First-principles data

With rVV10, we obtain for Ta2CSb2 (No. 166) an average DOS within approximately ±0.4 eV of the Fermi level of 0.475 states/eV per atom.

With PBEsol, we obtain for the (110) surface of ZrIrNiAl (F-43m) (4.4 Å film) a γ_surf of 1.78 J m-2.

With r2SCAN, we obtain for the neutral P vacancy (site 2 of 4) in GaCu4P10 (No. 160) (calculated in a cell of 30 atoms) an average nearest-neighbor outward relaxation at the defect site of 0.003 angstrom and a largest atomic shift in the host crystal of 0.557 angstrom.

Calculations on TiSe2 (No. 165) with OFR2 yield an average DOS within approximately ±0.4 eV of the Fermi level of 0.319 states/eV per atom.

Calculations on cubic CrN (001) (thickness t = 18.2 Å) with HSE06 (remark: not the ground state; doubtful: this k-mesh is coarse for a metal) yield a work function of 4.14 eV.

With HSE06, we obtain for CuPd2V (110) (No. 123) (thickness t = 9.6 Å) a calculated Eg of 0.00 eV.

Calculations on a neutral Mn-on-Cr antisite in a sheet of MnCr2O8 (33-atom cell) with HSE06 yield a VBM depth below vacuum of 8.94 eV.

With PBEsol, we obtain for the (110) surface of In2GeTe (I-42d) (4.5 Å film) a CBM depth below vacuum of 3.76 eV.

Calculations on RhTa8 (No. 139) with PET-OMat-S (machine-learned potential) (remark: without LO-TO splitting) yield an ω_max(Γ) of 162 cm-1.

Calculations on Al5In (110) (No. 123) (thickness t = 6.3 Å) with HSE06 (remark: doubtful) yield an average DOS within approximately ±0.2 eV of the Fermi level of 0.332 states/eV per atom.

Calculations on AgHf6Sb2 (10-10) (No. 189) (thickness t = 13.3 Å) with SevenNet-l3i5 (machine-learned potential) yield a γ_surf of 1.03 J m-2.

With PBE0, we obtain for BaAgAuSnSe4 (C2) a calculated Eg of 1.92 eV.

Calculations on a Bi substitutional on Se in Zn2CdSSe2 (No. 119) (1 out of 10) with r2SCAN+rVV10 (remark: doubtful: it includes the strain energy of another functional's geometry) yield a substitution energy E_sub of 3.00 eV.

With MS-B86bl, we obtain for the neutral Cl self-interstitial in WCl4 (No. 12) (Cl-rich environment, 40 atoms per supercell) (remark: doubtful: it includes the strain energy of another functional's geometry) an E_f of 1.91 eV.

Calculations on Sb substituting for Cd in Ag2CdSiSSe3 (Cm) (1 in 4) with PBEsol (remark: doubtful) yield a cell spin magnetic moment of 0.250 μ_B and a largest atomic spin magnetic moment of 0.073 μ_B.

Calculations on the (11-20) surface of CsScCdBr6 (P312) (10.5 Å film) with PBEsol yield a calculated direct gap Eg,dir of 2.823 eV.

Calculations on In5Sn (R32) with r2SCAN (remark: doubtful: it relaxed to a cell whose proportions differ from the given one's by over 8%) yield an average DOS within approximately ±0.2 eV of the Fermi level of 0.463 states/eV per atom.

With r2SCAN, we obtain for Ca2BaBr6 (11-20) (No. 162) (thickness t = 3.7 Å) a CBM depth below vacuum of 2.16 eV.

With HSE06, we obtain for the (001) surface of NbGa (I41/amd) (4.9 Å film) an average DOS within approximately ±0.2 eV of the Fermi level of 0.269 states/eV per atom.

Calculations on a Si substitutional on Ga (site 2 of 3) in Ga4Au3Ba2Ge (No. 21) (1 out of 12) with HSE12s yield an average DOS within approximately ±0.4 eV of the Fermi level of 0.415 states/eV per atom.

Calculations on a Hg substitutional on Ga in GaCr2C MAX phase (No. 194) (1 out of 8) with PBEsol+DMFT yield a largest lasting magnetic moment of any d shell in the paramagnetic regime of 0.518 μ_B and a highest instantaneous on-site magnetic moment of the d electrons of 2.026 μ_B.

With r2SCAN+D3(BJ)-ATM, we obtain for a Hf substitutional on Mg in MgO (1 out of 27) a cell spin magnetic moment of 1.926 μ_B and a largest atomic spin magnetic moment of 0.796 μ_B.

With HSE06, we obtain for a Re substitutional on Hg in alpha-HgS (1 out of 12) a cell spin magnetic moment of 1 μ_B and a largest atomic spin magnetic moment of 0.902 μ_B.

With PBEsol, we obtain for Co substituting for Pt in PtZn3 (Pmmn) (1 in 8) a substitution energy E_sub of 1.37 eV.